Calculated properties

At the hybrid DFT (HSE06) level, V_O-F_O in monoclinic zirconium oxide (charge 0, spin 1/2, on the O site with 4 Zr at a mean 2.21 Å and the O site with 3 Zr at a mean 2.09 Å, about C1 symmetry, nucleus: Zr with 6 O at 2.06 to 2.26 Å, 3.34 Å from the atom with the most spin) (remark: hardly checked against measurements for such a metal; much of the isotropic part may be the PAW potential's error; the isotropic part is numerically unsure by about 3 MHz; the orbital term is left out, and may be large; the isotropic part lacks core polarization) shows a smallest-magnitude principal value of the ⁹¹Zr hyperfine tensor of -4.78 MHz, a ⁹¹Zr principal hyperfine coupling constant of intermediate magnitude of -9.56 MHz and an A(⁹¹Zr) principal value (largest in magnitude) of -20.9 MHz.